DFT results

r2SCAN molecular dynamics predicts that one impact of a neutral 25 eV Ar atom on F/Si(100)-(2×1) (two F per dimer, one on each atom) (incident along the normal, aimed at a point 0.1 Å from the middle of the widest gap between the top atoms, on a line that passes 1.89 Å from Si 1.2 Å below the top and 0.15 Å from Si 2.5 Å below the top, slab at 0 K, depths below the host's highest atom, negative above it) (remark: one trajectory, not a mean) has a gain in potential energy (at 37.6 fs) of 8.18 eV, a gain in potential energy (at 46 fs) of 13.94 eV, a gain in potential energy (at 130.5 fs) of 19.51 eV, a gain in potential energy (at 256.5 fs) of 14.66 eV, a gain in potential energy (at 424.5 fs) of 11.51 eV and a gain in potential energy (at 550.5 fs) of 11.16 eV.